Computed values

Ni2InSn3 [Pn-3m, #224] / DFT-PBEsol / electronic DOS in a window of about ±0.4 eV centered on the Fermi energy: 0.348 states/eV per atom / Γ-point frequency of the computational cell's topmost phonon branch: 194.0 cm⁻¹
YHfPt6 [P4/mmm], neutral Y vacancy, 32-atom cell / DFT-HSE06 / electronic DOS in a window of about ±0.4 eV centered on the Fermi energy: 0.528 states/eV per atom
TaSnPtS6, neutral vacant S site (Va_S) (next to 1 Ta) in a sheet, cell size N_atoms = 27 / DFT-PBEsol / electronic DOS in a window of about ±0.4 eV centered on the Fermi energy: 0.331 states/eV per atom
TaZn3 [P63/mmc, #194], Ta-site Nb (Nb_Ta) (site 2 of 2), 1 in every 12 substituted / r2SCAN+rVV10 / electronic DOS in a window of about ±0.4 eV centered on the Fermi energy: 0.307 states/eV per atom
RaAs3 [C2/m, #12], Ra-site K (K_Ra), 1 in every 8 substituted / DFT-r2SCAN / electronic DOS in a window of about ±0.4 eV centered on the Fermi energy: 0.123 states/eV per atom
TaTiV2Si2 [P4mm, #99] / DFT-PBEsol / electronic DOS in a window of about ±0.4 eV centered on the Fermi energy: 0.506 states/eV per atom
Pd2Ge [P31m, #157], Ge-site As (As_Ge) (site 2 of 2), 1 in every 9 substituted / DFT-PBEsol / electronic DOS in a window of about ±0.4 eV centered on the Fermi energy: 0.214 states/eV per atom
CuMoO4-III, O-site Ge (Ge_O) (next to 2 Cu and 1 Mo), 1 in every 16 substituted / LDA+U (remark: not the ground state) / electronic DOS in a window of about ±0.4 eV centered on the Fermi energy: 0.123 states/eV per atom / net magnetic moment of the simulation cell (spin only): 0.002 Bohr magnetons / maximum atom-resolved spin moment: 0.008 Bohr magnetons
PdNi5Se8 [I-4m2, #119] / DFT-r2SCAN / electronic DOS in a window of about ±0.4 eV centered on the Fermi energy: 0.573 states/eV per atom
Rh3S8 [R-3, #148] / DFT (LDA) / electronic DOS in a window of about ±0.4 eV centered on the Fermi energy: 0.345 states/eV per atom
IrPtSi [F-43m, #216], Si-site Bi (Bi_Si), 1 in every 8 substituted / rev-vdW-DF2 / electronic DOS in a window of about ±0.4 eV centered on the Fermi energy: 0.319 states/eV per atom
η-Ti4Ni2O / DFT-PBEsol / electronic DOS in a window of about ±0.4 eV centered on the Fermi energy: 1.094 states/eV per atom / spin polarization P close to the Fermi level: 1.64 % / maximum atom-resolved spin moment: 0.052 Bohr magnetons